Computed values

compound; method; result
interface of GaSb with InAs1−xSbx (x = 0.0625) grown on GaSb(110); HSE06+SOC; "electron barrier from the first layer into the second -0.909 eV; hole barrier from the first layer into the second 0.525 eV; computed first layer's gap 0.593 eV; computed second layer's gap 0.209 eV"
tetragonal Ba2ZrO4(001) grown on tetragonal CdSnAs2(110), fit 2; r2SCAN+rVV10; "work of separation 0.625 J/m²; shortest distance across 1.98 Å; interface dipole -2.08 eV"